First-principles data

A boron-for-gallium substitution paired with a phosphorus-for-nitrogen substitution in gallium(III) nitride (charge +1, spin 1/2, about Cs symmetry, nucleus: Ga with 3 N at 1.92 to 1.93 Å and 1 P at 2.26 Å, 2.26 Å from the atom with the most spin) was studied in PBEsol on HSE06 geometries (remark: this charge is never the stable one), where its quadrupole coupling eQVzz/h of ⁶⁹Ga equals 9.77 MHz and its net spin on the atom (in its Voronoi cell) equals 0.008 electrons.